Calculated properties

With r2SCAN on HSE06 geometries, we obtain for the point defect Co_Si in β-SiC (3C polytype, charge 0, spin 1/2, about Cs symmetry, nucleus: Co with 4 C at 1.93 to 1.94 Å, part of the defect and with the most spin) (remark: not checked against measurements) a quadrupolar coupling constant CQ of ⁵⁹Co of -99.9 MHz.